Computed values

HSE06 hybrid DFT run on wurtzite-derived BeSiN₂, biaxially strained by -0.5% in the (010) plane finished: mean electron effective mass = 0.45 m_e